Calculated properties

Sr3AgIn (space group Cmcm), (001) surface, 11.3 Å film by DFT (PBEsol) -> surface energy per unit area 0.54 J/m²
Sc4RhInGa2 (space group R-3m), (10-10) surface, 5.5 Å film by DFT (PBEsol) (remark: doubtful: this method may have relaxed the cell to another structure than the given one) -> vacuum work function 3.33 eV
ZrNiCuAl (space group #164), v_Ni (q = 0) defect, 32-atom cell, from the pure elements by BEEF-vdW (remark: doubtful: it includes the strain energy of another functional's geometry) -> defect formation enthalpy ΔH_f 1.81 eV
Sc4FeTe (space group #15), (001) surface, 10.1 Å film by hybrid DFT (HSE06) (remark: doubtful: it includes the strain energy of another functional's geometry) -> surface energy per unit area 1.34 J/m²
ordered In0.5Ga0.5P (space group #156), v_In (q = 0) defect, 36-atom cell, from the pure elements by DFT (r2SCAN) (remark: doubtful) -> defect formation enthalpy ΔH_f 4.17 eV
benitoite-type BaSi4O9, Ge_Si defect (6-fold site), 1 in 8 by DFT (r2SCAN) (remark: doubtful) -> substitution energy 3.19 eV
Zr10Ga6N (space group P-31m) by vdW-DF-C09 -> DOS within ~0.4 eV of E_F 0.836 states/eV per atom
Tl4PbTe3 (space group #140), Cl_Te defect (8-fold site), 1 in 12 by PET-OMat-S (machine-learned potential) -> substitution energy -1.05 eV
ZrCu9In2 (space group #166), v_Cu (q = 0) defect (site 2 of 3), 36-atom cell by DFT (r2SCAN) -> average outward displacement of the defect's nearest neighbors -0.124 angstrom, maximum change in position of a host atom 0.170 angstrom
NbPtSi (space group #62), Ag_Pt defect, 1 in 8 by DFT (PBEsol) -> substitution energy 2.05 eV
Hf2SnSe6 (space group #12) by optB88-vdW -> theoretical electronic gap between occupied and empty levels 0.041 eV
Na12Np4O15N (space group #35) by DFT (PBEsol) -> largest local magnetic moment (spin contribution) 1.623 μ_B
Mg3Y3Pt2Al (space group P-62m), (10-10) surface, 19.3 Å film by HISS+SOC -> vacuum work function 3.17 eV
ordered MnAl0.75Ga2.25 (space group #10) by MACE-MPA-0 (machine-learned potential) -> isotropic aggregate V_S 2.799 km/s, elastic-constant Debye temperature T_D 364.1 K
Ti3Ta4NbC4 (space group #156), Zr_Nb defect, 1 in 4 by HSE12s -> DOS within ~0.4 eV of E_F 0.488 states/eV per atom
VIr2 (space group I41/amd), (001) surface, 11.5 Å film by DFT (PBEsol) -> theoretical band gap E_g 0.00 eV